PBEsol+DMFT run on Na2VS2F (space group C2/m), under 8 GPa pressure finished: maximum long-time d-shell magnetic moment in the paramagnetic phase = 0.964 μ_B, highest instantaneous on-site magnetic moment of the d electrons = 2.071 μ_B, quasiparticle mass enhancement = 1.985
N12-SX run on LaClAt2 (space group R3m) finished: calculated bandgap = 2.84 eV
vdW-DF-C09 run on V2CrGaO6 (space group R3) finished: electronic density of states near the Fermi level (within about 0.2 eV) = 0.515 states/eV per atom, degree of spin polarisation around EF = 100 %, maximum site-projected spin moment = 2.327 μ_B
PET-OMAD-S (machine-learned potential) run on InGeP (space group P63mc), -1.5% biaxial strain in the (11-20) plane finished: volume per atom = 20.9 A^3/atom